Computed values

TaMoFe4Al2 (P4/mmm); DFT (r2SCAN); incompressibility: 153 GPa
BaCo2N2 (P-3m1); DFT (r2SCAN); incompressibility: 115 GPa
hexagonal CaAs (P-62m, no. 189); r2SCAN+rVV10; incompressibility: 52 GPa
triclinic Cs5InTe3 (P1, no. 1); DFT (r2SCAN); incompressibility: 9 GPa
rhombohedral Sr3Tc4O12 (R-3m, no. 166); DFT (r2SCAN); incompressibility: 199 GPa
rhombohedral Cr3MnB8 (R-3m, no. 166); DFT (r2SCAN); incompressibility: 252 GPa
monoclinic AlWO2Cl4 (C2/m, no. 12); r2SCAN+U+rVV10; incompressibility: 46 GPa
tetragonal Ti4Mn4Al (I4mm, no. 107); DFT (r2SCAN); incompressibility: 105 GPa
trigonal CdZnSnBiSbTe (P3m1, no. 156); r2SCAN+rVV10; incompressibility: 43 GPa
tetragonal CaLa2Te4 (I-42d, no. 122); DFT (r2SCAN); incompressibility: 45 GPa
SmCr2Si2 (I4/mmm); DFT (r2SCAN); incompressibility: 99 GPa
Hf2Fe2Be15 (R-3m); DFT (r2SCAN); incompressibility: 135 GPa
orthorhombic SiB2O5 (P212121, no. 19); DFT (r2SCAN); incompressibility: 119 GPa
TlIn3S5 (C2/m); DFT (r2SCAN); incompressibility: 38 GPa
orthorhombic RaMn2N2 (Pnma, no. 62); DFT (r2SCAN); incompressibility: 67 GPa
tetragonal YNi9In2 (P4/mbm, no. 127); DFT (r2SCAN); incompressibility: 157 GPa
orthorhombic Mn2BiSb (Pmmn, no. 59); DFT (r2SCAN); incompressibility: 50 GPa
tetragonal Ba2Ca2Sb2O (I4/mmm, no. 139); DFT (r2SCAN); incompressibility: 43 GPa
tetragonal Fe6PdCuAl8 (P4/mmm, no. 123); DFT (r2SCAN); incompressibility: 140 GPa
tetragonal MnCoAs (P4/nmm, no. 129); DFT (r2SCAN); incompressibility: 119 GPa
monoclinic Li2FeO3 (P21/c, no. 14); r2SCAN+U; incompressibility: 108 GPa
hexagonal Hf2Zr2Mn3 (P6/mmm, no. 191); DFT (r2SCAN); incompressibility: 93 GPa
cubic CaCo3C (Pm-3m, no. 221); DFT (r2SCAN); incompressibility: 131 GPa
hexagonal Mg19SbCN9S2 (P63/mmc, no. 194); DFT (r2SCAN); incompressibility: 99 GPa